Computed values

ZrAgAu (space group P-6m2)
functional: r2SCAN
Zr-site Vzz: 4.71 ×10²¹ V/m²
Zr-site field-gradient asymmetry parameter: 0.00
Zr NQCC (absolute value): 20.0 MHz
highest nuclear quadrupole resonance frequency of zirconium: 6.01 MHz
Ag-site Vzz: 11.6 ×10²¹ V/m²
Ag-site field-gradient asymmetry parameter: 0.00

Mg3CuGa2 (space group #62)
functional: r2SCAN
number of electrons in occupied 3d states per Cu atom: 9.8
occupied Cu 3d band centre relative to EF: -3.55 eV
number of electrons in occupied 4s states per Ga atom: 1.6
occupied Ga 4s band centre relative to EF: -6.39 eV
number of electrons in occupied 4p states per Ga atom: 3.3
occupied Ga 4p band centre relative to EF: -2.67 eV

MgZn3 (space group #194)
functional: r2SCAN
bare conduction-electron plasma energy Ep: 6.57 eV
smallest principal value of unscreened ħω_p: 5.60 eV
lowest bulk plasmon energy: 12.04 eV
plasmonic quality factor −ε1/ε2 at 633 nm: 0.31
αs (opaque sample): 30 %
daylight transmission at 10 nm thickness: 11 %

CaRh2GaP (space group I4mm)
functional: r2SCAN
ρ × λ (worst axis): 20.7 ×10⁻¹⁶ Ω m²

BaPtGa4 (space group #51)
functional: r2SCAN
computed band gap including spin-orbit coupling: 0.00 eV

Ca6Ge2N (space group #225)
functional: r2SCAN
ratio of bulk modulus to shear modulus: 1.12
longitudinal sound velocity vL: 5.54 km s⁻¹
transverse sound velocity: 3.54 km s⁻¹
mean sound velocity vm: 3.89 km s⁻¹
Debye temperature: 397 K
glass limit of κ_lat: 0.83 W/m-K

Rh5Ga2As (space group #55)
functional: r2SCAN
CIE L*: 82
a*: -3
CIELAB b* (+ yellow, − blue): 4
CIE 1976 a,b chroma: 5

Ca2Pt3Al5 (space group Cmc21)
functional: r2SCAN
average Ca Bader charge: 1.35 e
average Pt Bader charge: -3.40 e
average Al Bader charge: 1.50 e

Zr5Ru6Al (space group #71)
functional: r2SCAN
mean Bader atomic volume of zirconium: 12.7 Å³
mean Bader atomic volume of ruthenium: 21.3 Å³
mean Bader atomic volume of aluminum: 8.8 Å³

V5CrSi2 (space group #115)
functional: r2SCAN
d ln M/d ln V: 10.5
bulk modulus: 191 GPa

Mg(H2PO4)2·4H2O (space group #2)
functional: r2SCAN+rVV10 shifted to the HSE06 gap
refractive index (589 nm, 39° from c): 1.50
n(589 nm) at 31° from the a axis: 1.51
refractive index n at 45° from [010] (λ = 589 nm): 1.54

Zr5Pt (space group #8)
functional: r2SCAN
first-neighbor distance r(Zr–Pt): 2.75 Å
smallest zirconium–zirconium separation d_min: 3.11 Å

PbPaWO6 (space group #163)
functional: r2SCAN
onset of opposite-spin states below the top of the valence band: 2.42 eV
spin splitting between the conduction band edges: 0.25 eV

Mg2VBr6 (space group #12)
functional: r2SCAN+U+rVV10
ΔHf: -1.54 eV per atom

PuSBr (space group #59)
functional: r2SCAN+rVV10
maximum local spin magnetic moment μ_spin within a sphere: 4.74 Bohr magnetons

Ca3Pt8Cu (space group #160)
functional: r2SCAN
computed bandgap energy: 0.00 eV

Mg2AgGa (space group P4/mmm)
functional: r2SCAN
absorption cross section per particle volume (C_abs/V) for a small sphere immersed in water, 400 to 700 nm: 11 μm²/μm³
absorption cross section per particle volume (C_abs/V) for a small sphere immersed in water, 700 to 1350 nm: 1.5 μm²/μm³

Ba4SrIn2 (space group #166)
functional: r2SCAN
N_5d(EF) of Ba in states/(eV·Ba atom): 0.61
N_4d(EF) of Sr in states/(eV·Sr atom): 0.49
N_5s(EF) of In in states/(eV·In atom): 0.014
N_5p(EF) of In in states/(eV·In atom): 1.53

AcPuN3 (space group #12)
functional: HSE06
computed min. direct gap: 1.73 eV

Rb6I2BrCl2 (space group #12)
functional: r2SCAN+rVV10
ΔHf: -1.77 eV per atom

antiperovskite Mn3PtN
functional: r2SCAN
Mn-site Vzz: -7.73 ×10²¹ V/m²
Mn-site field-gradient asymmetry parameter: 0.00
Mn NQCC (absolute value): 61.7 MHz
highest nuclear quadrupole resonance frequency of manganese: 18.5 MHz
N-site Vzz: -0.92 ×10²¹ V/m²
N-site field-gradient asymmetry parameter: 0.00

Ca2Ir4SnGe3 (space group P-4m2)
functional: r2SCAN
bare conduction-electron plasma energy Ep: 3.70 eV
smallest principal value of unscreened ħω_p: 2.19 eV
lowest bulk plasmon energy: 18.11 eV
plasmonic quality factor −ε1/ε2 at 633 nm: 0.34
αs (opaque sample): 42 %
daylight transmission at 10 nm thickness: 30 %

Rb3BeCl5 (space group #140)
functional: r2SCAN+rVV10
electron density-of-states effective mass: 0.41 m₀
effective density of states at the conduction band edge at 300 K: 6.5e+18 per cm³
energy separation to the next conduction band: 1.43 eV
effective mass of holes: 3.5 m₀
density of states effective mass of holes: 4.1 m₀
300 K effective density of valence-band states NV: 2.1e+20 per cm³

C12H14N2O3 (space group #2)
functional: r2SCAN+rVV10
elastic modulus c44: 5.0 GPa
elastic modulus c55: 7.4 GPa
elastic modulus c66: 6.7 GPa
elastic modulus c14: -1.0 GPa
elastic modulus c15: 5.2 GPa
elastic modulus c16: 0.9 GPa